r²SCAN molecular dynamics run on Si0.5Ge0.5(100)-2×1 passivated with one hydrogen atom per dimer atom, recoil ejection of GeH from the surface, kick 50° from the outward normal at a random open azimuth to the group GeH as a whole, which has 2 Ge-Ge and 1 Ge-Si bonds to the surface and whose Ge lies 1.45 Å below the highest atom, 1.22 nm² cell at 0 K, one trajectory after a recoil of 9.039 eV finished: magnetic moment within the GeH's atomic spheres (at 18.22 fs) = 0.00 μB, magnetic moment within the GeH's atomic spheres (at 35.04 fs) = 0.00 μB, magnetic moment within the GeH's atomic spheres (at 57.9 fs) = 0.03 μB, magnetic moment within the GeH's atomic spheres (at 86.99 fs) = 0.25 μB, magnetic moment within the GeH's atomic spheres (at 119.75 fs) = 0.22 μB, magnetic moment within the GeH's atomic spheres (at 160.01 fs) = 0.28 μB